Simulation summary

Within HSE06, hexagonal LaAgAs (P63/mmc) is found to have a calculated bandgap of 0.00 eV.